With DFT-PBEsol, we obtain for TaNbVN3 (Amm2) a Debye temperature derived from elastic moduli of 743.7 K.